When holes in Cs2LiVO4 [#36] is calculated with r2SCAN + spin-orbit coupling (remark: The holes are so heavy that they may hop rather than move in bands, which the calculation assumes), the Seebeck coefficient at 900 K (doping 1e+18 per cm³) is 858 μV/K, the Seebeck coefficient at 900 K (doping 1e+19 per cm³) is 660 μV/K, the Seebeck coefficient at 900 K (doping 1e+20 per cm³) is 461 μV/K and the Seebeck coefficient at 900 K (doping 1e+21 per cm³) is 263 μV/K. When electrons in SnTe [Pnma] is calculated with r2SCAN + spin-orbit coupling (remark: The undoped crystal's own electrons and holes change the coefficient by 10 μV/K or more up to 10¹⁸ per cm³ at 300 K, up to 10¹⁹ at 600 K and up to 10¹⁹ at 900 K, and the second set's often at heavier doping and lower temperature too. Those values hang on the gap, and on giving electrons and holes the same relaxation time. r2SCAN usually makes a gap too narrow. HSE06 gives these bands a gap of 0.37 eV), the Seebeck coefficient at 900 K (doping 1e+18 per cm³) is -92 μV/K, the Seebeck coefficient at 900 K (doping 1e+19 per cm³) is -156 μV/K, the Seebeck coefficient at 900 K (doping 1e+20 per cm³) is -172 μV/K and the Seebeck coefficient at 900 K (doping 1e+21 per cm³) is -78 μV/K. We ran r2SCAN + spin-orbit coupling on holes in SrRh2B2 [#70] (remark: The undoped crystal's own electrons and holes change the coefficient by 10 μV/K or more up to 10²¹ per cm³ at 300 K, up to 10²¹ at 600 K and up to 10²¹ at 900 K, and the second set's often at heavier doping and lower temperature too. Those values hang on the overlap, and on giving electrons and holes the same relaxation time. r2SCAN can close a real gap. HSE06 gives these bands no gap) and found that its Seebeck coefficient at 900 K (doping 1e+18 per cm³) is 21 μV/K, its Seebeck coefficient at 900 K (doping 1e+19 per cm³) is 21 μV/K, its Seebeck coefficient at 900 K (doping 1e+20 per cm³) is 22 μV/K and its Seebeck coefficient at 900 K (doping 1e+21 per cm³) is 32 μV/K. When holes in monoclinic Cu2SiS3 is calculated with HSE06 + spin-orbit coupling, the Seebeck coefficient at 900 K (doping 1e+18 per cm³) is 768 μV/K, the Seebeck coefficient at 900 K (doping 1e+19 per cm³) is 570 μV/K, the Seebeck coefficient at 900 K (doping 1e+20 per cm³) is 372 μV/K and the Seebeck coefficient at 900 K (doping 1e+21 per cm³) is 186 μV/K. We ran HSE06 + spin-orbit coupling on holes in cubic cesium potassium antimonide and found that its Seebeck coefficient at 900 K (doping 1e+18 per cm³) is 759 μV/K, its Seebeck coefficient at 900 K (doping 1e+19 per cm³) is 561 μV/K, its Seebeck coefficient at 900 K (doping 1e+20 per cm³) is 363 μV/K and its Seebeck coefficient at 900 K (doping 1e+21 per cm³) is 168 μV/K. When holes in ZnInGaTe4 [#82] is calculated with r2SCAN + spin-orbit coupling, the Seebeck coefficient at 900 K (doping 1e+18 per cm³) is 636 μV/K, the Seebeck coefficient at 900 K (doping 1e+19 per cm³) is 442 μV/K, the Seebeck coefficient at 900 K (doping 1e+20 per cm³) is 255 μV/K and the Seebeck coefficient at 900 K (doping 1e+21 per cm³) is 102 μV/K. When electrons in calcium metaborate dihydrate [#15] is calculated with HSE06 + spin-orbit coupling, the Seebeck coefficient at 900 K (doping 1e+18 per cm³) is -560 μV/K, the Seebeck coefficient at 900 K (doping 1e+19 per cm³) is -363 μV/K and the Seebeck coefficient at 900 K (doping 1e+20 per cm³) is -178 μV/K. We ran r2SCAN + spin-orbit coupling on electrons in C6H3KN2O4 [#9] and found that its Seebeck coefficient at 900 K (doping 1e+18 per cm³) is -746 μV/K, its Seebeck coefficient at 900 K (doping 1e+19 per cm³) is -547 μV/K, its Seebeck coefficient at 900 K (doping 1e+20 per cm³) is -349 μV/K and its Seebeck coefficient at 900 K (doping 1e+21 per cm³) is -152 μV/K. We ran r2SCAN + spin-orbit coupling on electrons in Ag2VO2(AsO4) [P-1] and found that its Seebeck coefficient at 900 K (doping 1e+18 per cm³) is -776 μV/K, its Seebeck coefficient at 900 K (doping 1e+19 per cm³) is -579 μV/K, its Seebeck coefficient at 900 K (doping 1e+20 per cm³) is -380 μV/K and its Seebeck coefficient at 900 K (doping 1e+21 per cm³) is -178 μV/K. We ran r2SCAN + spin-orbit coupling on electrons in Ag2AuPS4 [#42] and found that its Seebeck coefficient at 900 K (doping 1e+18 per cm³) is -551 μV/K, its Seebeck coefficient at 900 K (doping 1e+19 per cm³) is -358 μV/K, its Seebeck coefficient at 900 K (doping 1e+20 per cm³) is -204 μV/K and its Seebeck coefficient at 900 K (doping 1e+21 per cm³) is -98 μV/K. When holes in Y3AsO7 [#63] is calculated with r2SCAN + spin-orbit coupling, the Seebeck coefficient at 900 K (doping 1e+18 per cm³) is 725 μV/K, the Seebeck coefficient at 900 K (doping 1e+19 per cm³) is 527 μV/K, the Seebeck coefficient at 900 K (doping 1e+20 per cm³) is 331 μV/K and the Seebeck coefficient at 900 K (doping 1e+21 per cm³) is 151 μV/K. When holes in CaAl2C2 [#164] is calculated with HSE06 + spin-orbit coupling, the Seebeck coefficient at 900 K (doping 1e+18 per cm³) is 748 μV/K, the Seebeck coefficient at 900 K (doping 1e+19 per cm³) is 550 μV/K, the Seebeck coefficient at 900 K (doping 1e+20 per cm³) is 354 μV/K and the Seebeck coefficient at 900 K (doping 1e+21 per cm³) is 171 μV/K. We ran r2SCAN + spin-orbit coupling on holes in hafnium sulfate [#62] (remark: The holes are so heavy that they may hop rather than move in bands, which the calculation assumes) and found that its Seebeck coefficient at 900 K (doping 1e+18 per cm³) is 870 μV/K, its Seebeck coefficient at 900 K (doping 1e+19 per cm³) is 672 μV/K, its Seebeck coefficient at 900 K (doping 1e+20 per cm³) is 473 μV/K and its Seebeck coefficient at 900 K (doping 1e+21 per cm³) is 275 μV/K. We ran r2SCAN + spin-orbit coupling on electrons in AgCu2PS4 [Pmn21] and found that its Seebeck coefficient at 900 K (doping 1e+18 per cm³) is -655 μV/K, its Seebeck coefficient at 900 K (doping 1e+19 per cm³) is -460 μV/K, its Seebeck coefficient at 900 K (doping 1e+20 per cm³) is -282 μV/K and its Seebeck coefficient at 900 K (doping 1e+21 per cm³) is -137 μV/K. We ran HSE06 + spin-orbit coupling on electrons in KAg2SbS4 [I-42m] and found that its Seebeck coefficient at 900 K (doping 1e+18 per cm³) is -474 μV/K, its Seebeck coefficient at 900 K (doping 1e+19 per cm³) is -280 μV/K and its Seebeck coefficient at 900 K (doping 1e+20 per cm³) is -115 μV/K. We ran r2SCAN + spin-orbit coupling on electrons in BaBe2(BO3)2 [Fddd] and found that its Seebeck coefficient at 900 K (doping 1e+18 per cm³) is -656 μV/K, its Seebeck coefficient at 900 K (doping 1e+19 per cm³) is -459 μV/K, its Seebeck coefficient at 900 K (doping 1e+20 per cm³) is -272 μV/K and its Seebeck coefficient at 900 K (doping 1e+21 per cm³) is -116 μV/K. When holes in Rb3Er(PO4)2 [P-3m1] is calculated with DFT-HSE06 (remark: The holes are so heavy that they may hop rather than move in bands, which the calculation assumes), the Seebeck coefficient at 900 K (doping 1e+18 per cm³) is 862 μV/K, the Seebeck coefficient at 900 K (doping 1e+19 per cm³) is 663 μV/K, the Seebeck coefficient at 900 K (doping 1e+20 per cm³) is 465 μV/K and the Seebeck coefficient at 900 K (doping 1e+21 per cm³) is 265 μV/K. When holes in CsYMo2O8 [P2/c] is calculated with HSE06 + spin-orbit coupling, the Seebeck coefficient at 900 K (doping 1e+18 per cm³) is 820 μV/K, the Seebeck coefficient at 900 K (doping 1e+19 per cm³) is 621 μV/K, the Seebeck coefficient at 900 K (doping 1e+20 per cm³) is 423 μV/K and the Seebeck coefficient at 900 K (doping 1e+21 per cm³) is 222 μV/K. When electrons in Ag2SnGeS4 [#31] is calculated with HSE06 + spin-orbit coupling, the Seebeck coefficient at 900 K (doping 1e+18 per cm³) is -738 μV/K, the Seebeck coefficient at 900 K (doping 1e+19 per cm³) is -540 μV/K, the Seebeck coefficient at 900 K (doping 1e+20 per cm³) is -345 μV/K and the Seebeck coefficient at 900 K (doping 1e+21 per cm³) is -165 μV/K. We ran r2SCAN + spin-orbit coupling on holes in Mg4CdSe5 [#156] and found that its Seebeck coefficient at 900 K (doping 1e+18 per cm³) is 583 μV/K, its Seebeck coefficient at 900 K (doping 1e+19 per cm³) is 388 μV/K, its Seebeck coefficient at 900 K (doping 1e+20 per cm³) is 213 μV/K and its Seebeck coefficient at 900 K (doping 1e+21 per cm³) is 80 μV/K. We ran HSE06 + spin-orbit coupling on electrons in Na2BO2(OH) [#62] and found that its Seebeck coefficient at 900 K (doping 1e+18 per cm³) is -554 μV/K, its Seebeck coefficient at 900 K (doping 1e+19 per cm³) is -357 μV/K and its Seebeck coefficient at 900 K (doping 1e+20 per cm³) is -172 μV/K. We ran r2SCAN + spin-orbit coupling on holes in Cs3Mg2Cl7 [#139] (remark: The holes are so heavy that they may hop rather than move in bands, which the calculation assumes) and found that its Seebeck coefficient at 900 K (doping 1e+18 per cm³) is 849 μV/K, its Seebeck coefficient at 900 K (doping 1e+19 per cm³) is 651 μV/K, its Seebeck coefficient at 900 K (doping 1e+20 per cm³) is 452 μV/K and its Seebeck coefficient at 900 K (doping 1e+21 per cm³) is 253 μV/K. When electrons in NaTlO2 [#166] is calculated with r2SCAN + spin-orbit coupling (remark: The undoped crystal's own electrons and holes change the coefficient by 10 μV/K or more up to 10¹⁸ per cm³ at 900 K, and the second set's often at heavier doping and lower temperature too. Those values hang on the gap, and on giving electrons and holes the same relaxation time. r2SCAN usually makes a gap too narrow. HSE06 gives these bands a gap of 1.80 eV), the Seebeck coefficient at 900 K (doping 1e+18 per cm³) is -454 μV/K, the Seebeck coefficient at 900 K (doping 1e+19 per cm³) is -275 μV/K and the Seebeck coefficient at 900 K (doping 1e+20 per cm³) is -111 μV/K. We ran HSE06 + spin-orbit coupling on holes in Sb3AsS6 [#26] and found that its Seebeck coefficient at 900 K (doping 1e+18 per cm³) is 740 μV/K, its Seebeck coefficient at 900 K (doping 1e+19 per cm³) is 546 μV/K, its Seebeck coefficient at 900 K (doping 1e+20 per cm³) is 349 μV/K and its Seebeck coefficient at 900 K (doping 1e+21 per cm³) is 163 μV/K.